{"formula": "BiBr₃", "sg": "C2/m, no. 12", "case": "2D sheet, 1 monolayer", "xc": "GLLB-SC", "mean electron mass [m_e]": 0.58}
{"formula": "Zr₂SSe₃", "sg": "Cm, no. 8", "case": "2D sheet, 1 monolayer", "xc": "PBE0@PBE", "computed band gap [eV]": 2.1}
{"formula": "TlBiSeTe", "sg": "R3m", "case": "neutral Te-on-Tl antisite, 28-atom cell", "xc": "LDA", "computed gap between filled and empty levels [eV]": 0.000}
{"formula": "ScYN₂", "sg": "P4/mmm, no. 123", "xc": "PET-MAD-S 1.6 (machine-learned potential)", "bulk modulus [GPa]": 162}